Computed values

When a neutral native Y interstitial in CuGa₄Pt₃Y₂ in P4̄m2 (30-atom supercell, elemental reference states) is calculated with MACE-MPA-0 (machine-learned potential), the E_f is 1.35 eV.
We ran PET-OMat-S (machine-learned potential) on a neutral Mg-on-Zn antisite (15-fold site) in Cu₆MgZn₆ in P6/mmm (39-atom supercell, elemental reference states) and found that its E_f is -0.27 eV.
We ran r²SCAN on neutral interstitial Kr in NaPZn in P6₃/mmc (24-atom supercell, elemental reference states) and found that its E_f is 3.04 eV.
We ran r²SCAN on a neutral Sb vacancy in K₂LiSb in Cmcm (32-atom supercell, elemental reference states) and found that its E_f is 3.57 eV.
When a neutral In vacancy (site 4 of 4) in As₃GaIn₄Sb₂ in Cm (30-atom supercell, elemental reference states) is calculated with optPBE-vdW (remark: doubtful: it includes the strain energy of another functional's geometry), the E_f is 2.04 eV.
We ran r²SCAN on a neutral Sn vacancy (next to 3 Sc, 6 Sn and 3 Zr) in Sc3ZrSn2N2 in P3m1 (32-atom cell, from the pure elements) and found that its E_f is 2.18 eV.
We ran HSE on a neutral native vanadium interstitial in Ga₃VZn₃ in R3̄m (28-atom supercell, elemental reference states) (remark: doubtful: it includes the strain energy of another functional's geometry) and found that its E_f is 0.13 eV.
We ran HSE on a neutral native Os interstitial in Os₂Si₂Y in I4/mmm (25-atom supercell, elemental reference states) (remark: doubtful: it includes the strain energy of another functional's geometry) and found that its E_f is 3.80 eV.
We ran HSE on a neutral Ga vacancy in CaPd4Ga2Al in R-3m (32-atom cell, from the pure elements) (remark: doubtful: it includes the strain energy of another functional's geometry) and found that its E_f is 2.10 eV.
We ran r2SCAN+rVV10 on a neutral Pt-on-Fe antisite (site 3 of 3) in CoFe₁₄Pt in Pm3̄m (32-atom supercell, elemental reference states) (remark: doubtful: it includes the strain energy of another functional's geometry) and found that its E_f is -0.88 eV.
We ran GGA-PBEsol on a neutral Ti-on-Al antisite in Al₂BaO₈Ti₂ in P3̄ (26-atom supercell, elemental reference states) and found that its E_f is 1.04 eV.
When a neutral native C interstitial in CCrN₄Ti₄ in R3m (40-atom supercell, elemental reference states) is calculated with GGA-PBEsol, the E_f is 5.48 eV.